Calculated properties

With HSE06-D3(BJ)//r2SCAN+rVV10, we obtain for the reaction Ge2H6(g) → GeH3* + GeH3* (dissociative adsorption; the two halves go to facing atoms of two dimer rows) at whichever two nearby dimer atoms give the lowest path (bare Si and bare Si) on adsorbate-free Si(001)-(2×1) strained biaxially by −3.0% in the surface plane (A = 2.22 nm² per surface cell) (remark: r2SCAN+rVV10 missed its lab check on barriers; a state with two lone dangling bonds may have a lower, spin-polarized form) an activation energy from the adsorbed state of 0.62 eV, a transition-state energy relative to the separated reactants of -0.30 eV, a reverse barrier of 1.89 eV and a maximum uphill energy along the reaction pathway, from any state to any later one of 0.62 eV.

Calculations on the reaction O-Ru(EtCp)* + N2H4 → O-Ru(NHNH2)* + EtCpH (co-reactant's ligand exchange; following O-H* + Ru(EtCp)(dmpd) → O-Ru(EtCp)* + Hdmpd; the grafted Ru is bonded to one O and one OH of the surface; dmpd = 2,4-dimethylpentadienyl) on α-cristobalite SiO2(101) with 4.9 single silanols per nm² (1.63 nm² cell) with HSE06-D3(BJ)//r2SCAN+rVV10 (remark: r2SCAN+rVV10 missed its lab check on barriers; a spin crossing wasn't calculated; the reference surface relaxed to a lower form) yield an activation energy from the adsorbed state of 1.97 eV, a transition-state energy relative to the separated reactants of 0.52 eV, a ΔE‡_rev (referenced to an intermediate) of 1.09 eV and an overall barrier height, largest energy difference between any state and a later, higher one, counting desorption of 3.75 eV.